At the r²SCAN+rVV10 level, a single Co adatom on Mo(110) under 1.5% of biaxial tension (remark: functionals disagree on its spin) shows a nearest-neighbour distance to Mo at the saddle point for the most facile hop of 2.39 Å, a saddle-point height over the outermost atom of the clean surface, lowest-energy hopping path of 1.89 Å, a Bader charge at the saddle point of the lowest-barrier hop of -0.19 e and an absolute value of the Hirshfeld-projected spin moment on the adatom, easiest-hop TS of 2.01 Bohr magnetons.